First-principles data

Within r2SCAN+rVV10, cesium tetrachloroplatinate(II) [P4/mmm, tetragonal] is found to have a hole mass (in the ab plane) of 21 m_e and a hole mass (along c) of 11 m_e.